Calculated properties

Y$_{2}$IrSi$_{2}$, (100) film, about 13 Å thick (on the ordered crystal's own axes), with Lu for the outermost Y / DFT (PBEsol) / WF 3.6 eV
PtNi$_{2}$Cu$_{3}$ (11$\bar{2}$0) surface (P$\bar{6}$m2, #187), 6.4 Å film / DFT (PBEsol) / magnetization M 0.1 μB per atom
Al2SiSe (I-42d), (110) surface, 6.0 Å film / MS-PBEl / WF 5.0 eV
Zr$_{3}$VTe$_{8}$ (R$\bar{3}$m, #166), Bi substitutional on Te (next to 1 V and 2 Zr), 1 in 16 / HSE06+D3(BJ) / total magnetic moment per cell 3.353 μB / maximum site-projected spin moment 2.138 μB
Rb$_{3}$KAg$_{2}$Sb$_{2}$ (Pm, #6), Sr substitutional on K, 1 in 4 / PET-OMAD-S+D3(BJ) (machine-learned potential) / substitutional energy -0.5 eV
Ta$_{4}$SnC$_{2}$P (11$\bar{2}$0) surface (P$\bar{6}$m2, #187), 6.5 Å film / WC / electronic density of states near the Fermi level (within about 0.2 eV) 0.469 states/eV per atom
In$_{3}$Se$_{4}$, sheet / r2SCAN meta-GGA / lattice parameter a 4.009 Å / separation of the outermost nuclei along the surface normal 9.769 Å
SbTeCl (P3m1, #156), sheet, 2 layers / HSE06+D3(BJ) (remark: doubtful) / ionisation energy 7.2 eV
Fe$_{3}$Sn$_{2}$Ge (P6/mmm, #191), As substitutional on Ge, 1 in 6 / SCAN+rVV10 (remark: not the ground state; doubtful: it includes the strain energy of another functional's geometry) / substitutional energy 0.0 eV
CuIn$_{2}$AsSe$_{2}$ (100) surface (I$\bar{4}$m2, #119), 6.3 Å film / PET-MAD-S 1.6 (machine-learned potential) / surface energy 0.6 J m⁻²
Ti$_{3}$AsSe$_{3}$ (10$\bar{1}$0) surface (P6$_{3}$/m, #176), 8.5 Å film / r2SCAN meta-GGA / electronic density of states near the Fermi level (within about 0.2 eV) 0.465 states/eV per atom
CaAgF$_{4}$ (I4$_{1}$/a, #88) / SevenNet-0+D3(BJ) (machine-learned potential) / Hill shear modulus 16.00 GPa / E$_{Hill}$ 43.78 GPa / elastic stiffness constant C$_{11}$ 110.2 GPa / elastic stiffness constant C$_{12}$ 84.18 GPa / elastic stiffness constant C$_{13}$ 36.37 GPa / elastic stiffness constant C$_{33}$ 47.47 GPa
HfTi$_{2}$C$_{2}$ (11$\bar{2}$0) surface (R$\bar{3}$m, #166), 4.7 Å film / r2SCAN meta-GGA / electronic density of states near the Fermi level (within about 0.2 eV) 0.709 states/eV per atom
Si$_{8}$SeS$_{3}$ (Cm, #8) / BEEF-vdW / volume 23 A^3/atom
rubidium iron molybdate (10$\bar{1}$0) surface (P$\bar{3}$, #147), 14.8 Å film / HSEsol (remark: not the ground state) / ionisation energy 6.5 eV
GaAlP$_{2}$ (P2/m, #10), neutral vacancy on the P sublattice (next to 2 Al, 1 Ga and 1 P), 48-atom cell / r2SCAN meta-GGA / average outward displacement of the defect's nearest neighbors -0.281 Å / maximum atomic displacement in the host lattice 0.469 Å
InAlSe$_{3}$ (Cc, #9) / PET-OMat-S (machine-learned potential) / ΔE$_{f}$ -0.7 eV per atom
ScRu$_{2}$Ga$_{2}$ (P4/mbm, #127) / DFT-LDA / electronic density of states near the Fermi level (within about 0.4 eV) 0.422 states/eV per atom
Cu$_{2}$Al$_{3}$ (P$\bar{3}$m1, #164), Si substitutional on Al (6-fold site), 1 in 18 / PET-OMAD-S (machine-learned potential) / substitutional energy 0.7 eV
La2FeSnO6 (R-3), neutral Fe-on-La antisite, 40-atom cell / r2SCAN meta-GGA (remark: not the ground state; doubtful: the run may have ended in a false, metastable or unconverged electronic or spin state) / maximum site-projected spin moment 3.674 μB
WAgCu (I4mm, #107) / SevenNet-l3i5 (machine-learned potential) / elastic stiffness constant C$_{44}$ 79.10 GPa / Poisson's ratio (Voigt–Reuss–Hill average) 0.390 / longitudinal sound velocity v$_{l}$ (polycrystalline) 4.150 km s⁻¹ / transverse acoustic velocity v$_{T}$ in polycrystalline form 1.765 km s⁻¹ / Θ$_{D}$ (elastic) 240.2 K
ZrTi$_{2}$VN$_{4}$ (F222, #22) / AM05 / electronic density of states near the Fermi level (within about 0.4 eV) 0.540 states/eV per atom / maximum site-projected spin moment 1.077 μB
Ga$_{6}$NP$_{3}$As$_{2}$ (P1, #1), neutral N-on-P antisite defect (site 2 of 3), 24-atom cell / r2SCAN meta-GGA / average outward displacement of the defect's nearest neighbors -0.276 Å / maximum atomic displacement in the host lattice 0.638 Å
ZrNi$_{2}$Sn (P6$_{3}$/mmc, #194) / DFT (PBEsol) / computed energy gap 0.0 eV [measured: ZrNi2Sn (Heusler, Fm-3m): band gap 0 eV (a metal, no gap)]
lithium hexafluorophosphate (001) surface (Fm$\bar{3}$m, #225), 14.6 Å film / DFT (PBEsol) / electron affinity (EA) 2.2 eV
hafnium nitride (10$\bar{1}$0) surface (P6$_{3}$/mmc, #194), 10.8 Å film / r2SCAN meta-GGA / surface energy 2.2 J m⁻²
SrCa$_{5}$SSe$_{3}$Te$_{2}$ (Cm, #8) / SevenNet-0 (machine-learned potential) / ΔE$_{f}$ -1.9 eV per atom
TaMo5Pt10 (Immm) / PET-OMAD-S (machine-learned potential) / compression modulus 271 GPa
Sc$_{6}$IrO$_{12}$ (R$\bar{3}$, #148), neutral Ir interstitial, 38-atom cell / TM / total magnetic moment per cell 1 μB / maximum site-projected spin moment 0.674 μB
BaLaAu$_{4}$, (11-20) film, about 7 Å thick (on the ordered crystal's own axes), with Pt for the outermost Au / r2SCAN meta-GGA / WF 3.5 eV
CoPd$_{2}$Ni (Cmmm, #65), Mn substitutional on Ni, 1 in 8 / r2SCAN meta-GGA / electronic density of states near the Fermi level (within about 0.4 eV) 0.850 states/eV per atom / electron spin polarization in an energy window around E$_{F}$ -67.49 % / total magnetic moment per cell 32.01 μB / maximum site-projected spin moment 4.039 μB
TiRu$_{2}$Ni$_{3}$Al$_{4}$ (P4mm, #99) / HSE06 hybrid DFT (remark: doubtful: it includes the strain energy of another functional's geometry) / ΔE$_{f}$ -0.8 eV per atom